First-principles data

Formula & Symmetry & Method & Remark & Hole effective mass (harmonic mean over directions) [m0] \\
\hline
zirconium orthogermanate (ZrGeO4) & I41md & r2SCAN+rVV10 & - & 1.738 \\
CsNCO & R3m & vdW-DF2 & doubtful & 2.996 \\